{"compound": "cotunnite-type SrH2", "system": "-1.2% equibiaxial strain in (001)", "method": "HSE06@PBE", "calculated VBM–CBM gap [eV]": 4.18}
{"compound": "ordered Hg0.5Mg0.5S", "space_group": "#8", "method": "PBEsol", "remark": "doubtful: it includes the strain energy of another functional's geometry", "formation enthalpy [eV/atom]": -0.78}
{"compound": "BaPbHf2O6", "space_group": "#123", "system": "-2.4% biaxial strain in (001), no Poisson relaxation", "method": "PBEsol", "hole eff. mass (directional harmonic avg.) [m_e]": 0.503, "E_strained − E_unstrained [meV per atom]": 25.24, "direction-averaged in-plane stress σip (positive for tension) [GPa]": -12.40}
{"compound": "MgPb3", "space_group": "#221", "method": "MACE-MPA-0 (machine-learned potential)", "GH [GPa]": 9.95, "Hill Young's modulus EH [GPa]": 27.56, "elastic modulus C11 [GPa]": 49.11, "elastic modulus C12 [GPa]": 35.66, "elastic modulus C44 [GPa]": 12.93, "Poisson's ratio (Voigt–Reuss–Hill average)": 0.386}